{"compound": "HfPdSi2", "space_group": "Pmc21", "system": "(010) surface, 7.0 Å film", "method": "r²SCAN", "E_vac − EF [eV]": 3.4}
{"compound": "TiB", "space_group": "Pnma", "system": "(110) surface, 5.4 Å film", "method": "r²SCAN", "E_vac − EF [eV]": 3.8}